Calculated properties

With transition-state theory on ωB97M-V//r2SCAN+rVV10, we obtain for the reaction SiH3Me → SiH2Me* + H* (SiH3Me = methylsilane) on amorphous Al2O3 with 7.2 OH per nm² (1.11 nm² cell, gas at 10 Pa) (remark: r2SCAN+rVV10 missed its lab check on sticking probabilities; includes a surface proton's move; one patch of a glass that a learned potential made; the slab has a lower form; with estimated vibrations) a log10 of the rate constant from the adsorbed state in s⁻¹ at 250 °C of -0.3.